Simulation summary

the symmetric Σ57 (445) tilt boundary about [11̄0] in bcc-W was studied in r2SCAN, where its shortest W-W distance equals 2.42 Å.